DFT results

WS₂/CuInP₂Se₆ heterostructure (monolayer on polar monolayer), 2x2 on 1x1, misfit strain in the polar layer, difference between its polarization states, P toward WS₂ minus P away / HSE06-D3(BJ) on r2SCAN+rVV10 geometries (remark: not checked against measurements; probably too large, from the D3 term) / total-energy change per area, ΔE_tot/A -3.70 meV/Å²
antipolar orthorhombic ZrO₂ (Pbca) with 6.25 cat.% Y, 6.25 cat.% Sc and charge-compensating oxygen vacancies (3.12% of O sites), zero external stress, random alloy modelled by one Zr₂₈Y₂Sc₂O₆₂ SQS / r2SCAN+rVV10 / average volume per cation 33.97 Å³
Os (P6₃/mmc), bound vacancy–hydrogen pair, nearest neighbors of H: 3 Os / RPBE on rescaled r2SCAN geometries / binding energy E_b between the vacancy and the H interstitial (zero-point vibrations omitted, positive if binding is favourable) 0.90 eV / E_b(H–vacancy) for interstitial H (positive = bound, incl. r²SCAN ZPE) 0.89 eV
hydrogenated amorphous silicon nitride (a-SiN:H, 20 at.% H, Si₄₄N₆₂H₂₆ supercell), one CH4 molecule / rev-vdW-DF2 on r2SCAN+rVV10 geometries (remark: not checked against measurements; the glass is a bond-switching model) / activation energy for permeation, from the gas phase to the top of the easiest path through the glass (median of 5 cells) 3.70 eV / median E_a for diffusion (highest transition state on the easiest route through the glass vs. the most stable site, n = 5 cells) 3.17 eV
loss of one H atom from adsorbed HCHO to the surface, forming HCO* and H*, on Al-terminated RuAl(100) / r2SCAN+rVV10//rev-vdW-DF2 (remark: the same calculation in rev-vdW-DF2 missed its lab check) / activation energy from the adsorbed reactant 0.88 eV / energy of the activated complex relative to the reactant in the gas phase -0.96 eV
ZrN (Fm-3m), Al diffusion via vacancies, occupying the Zr lattice site, associated with a missing Zr atom / optB86b-vdW on r2SCAN geometries (remark: not checked against measurements) / vacancy–solute binding energy, positive for attraction 0.27 eV
isolated system of one neutral phosphorus atom and one neutral cadmium atom, for the lowest-energy unrestricted determinant found / scalar-relativistic r2SCAN / twice the total spin projection (2S_z) at 0.25 Å 1 / twice the total spin projection (2S_z) at 0.3 Å 3 / twice the total spin projection (2S_z) at 0.35 Å 1 / twice the total spin projection (2S_z) at 0.4 Å 1 / twice the total spin projection (2S_z) at 0.45 Å 1 / twice the total spin projection (2S_z) at 0.5 Å 1
amorphous SiO₂ film surface with an areal OH density of 4.1/nm², reaction O-H* + Hf(NMe2)4 → O-Hf(NMe2)3* + HNMe2 (Hf(NMe2)4 = tetrakis(dimethylamido)hafnium) at a full inhibitor layer of 1,3-diisopropylimidazol-2-ylidene (bound by IiPr + H* → C9H17N2*; 0.7 per nm²), 1.45 nm² periodic slab model / HSE06-D3(BJ)//r2SCAN+rVV10 (remark: not checked against measurements; one patch of a glass that a learned potential made; the slab has a lower form) / reaction energy before product desorption, relative to the separated reactants -2.26 eV / reaction energy including product desorption, relative to the separated reactants -1.67 eV
clean TiN(100), Si atom (in C4H12NSi; bonded to N and 2 C, and to Ti of the surface) of the adsorbed product of the step SiMe2(NMe2)2 → SiMe2(NMe2)* + NMe2*, surface concentration Γ = 0.86 nm⁻² / RPBE ΔSCF on r2SCAN+rVV10 geometries (remark: its lab check passed, but had no case like this; the product may have lower forms; the hole is probably overscreened in this small cell) / binding energy E_b of the silicon 2p3/2 level with respect to the Fermi energy after calibration to one experimental line 100.05 eV
isolated system of one neutral sulfur atom and one neutral iridium atom, most stable electronic state found, E = 0 for the dissociated atoms / scalar-relativistic MP2 (remark: not checked against measurements; lacks spin-orbit coupling, which matters here) / pair interaction energy at an interatomic distance of 1 Å 124.0 eV / pair interaction energy at an interatomic distance of 1.1 Å 75.02 eV / pair interaction energy at an interatomic distance of 1.2 Å 44.19 eV / pair interaction energy at an interatomic distance of 1.3 Å 24.84 eV / pair interaction energy at an interatomic distance of 1.4 Å 12.65 eV / pair interaction energy at an interatomic distance of 1.5 Å 5.015 eV
isolated system of one neutral iridium atom and one neutral lead atom, lowest electronic state obtained, classical binary collision, repulsive part of the potential only, energy in the centre-of-mass frame / scalar-relativistic r2SCAN (remark: not checked against measurements) / diffusion cross section at 100 eV 6.03 Å² / diffusion cross section at 300 eV 4.03 Å² / diffusion cross section at 1000 eV 2.38 Å² / diffusion cross section at 3000 eV 1.38 Å²
wz-GaN:Ca,Nb with 4.17% Ca and 2.08% Nb as percentages of all cation sites, zero external stress, random alloy modelled by one Ga₄₅Ca₂NbN₄₈ SQS / DFT-PBEsol (remark: not checked against measurements) / cell length a 3.213 Å / cell length c 5.212 Å
oxidative addition reaction Ir(CH₂CHCH₂)(CO)₂ + HCl → IrH(CH₂CHCH₂)Cl(CO)₂ in the gas phase / ωB97X-D3(BJ) (remark: the path may end in a higher isomer of the product) / change in entropy from reactants to products at 298 K and 1 bar -154.6 J/(mol K) / ΣZPE(products) − ΣZPE(reactants) 13.2 kJ mol⁻¹
(0001) surface of β-Si₃N₄ with OH and NH coverages of 6.0 and 6.0 nm⁻², ordered monolayer of the aminosilane C6H17NSi (O-H* + R-SiMe2(NMe2) → O-SiMe2R* + HNMe2, R = ethyl), coverage 2 molecules nm⁻², 1 per surface cell / r2SCAN+rVV10 on rev-vdW-DF2 geometries (remark: not checked against measurements) / ΔE_rxn per molecule (vs uncoated surface + gas, negative if favourable) -1.04 eV
CH₃N(CH₃)CHCHN(CH₃)CH₃* on the Ni-terminated δ-Ni₂Si(100) surface (axes b < a < c) / rev-vdW-DF2 (remark: this method missed its lab check on binding energies) / harmonic-oscillator adsorption free energy at 10 Pa, 200 °C -0.93 eV / harmonic-oscillator adsorption free energy at 10 Pa, 300 °C -0.63 eV / harmonic-oscillator adsorption free energy at 10 Pa, 400 °C -0.34 eV
B(OH)₂–OB(OH)₂ + H2O (aqueous B–O cleavage, B₂O₃ cluster model), associative pathway in pure water, 3 extra explicit H2O / PBE0-D3(BJ)/SMD//B3LYP-D4 (remark: this method missed its lab check; in ωB97M-V/SMD it lies below a neighboring minimum, so is no barrier from that side) / G(TS2) − G(separated reactants) for H transfer at 25 °C 32.3 kJ mol⁻¹ / relative Gibbs energy of the third transition state (hydrogen transfer, 25 °C, separated reactants = 0) 40.6 kJ mol⁻¹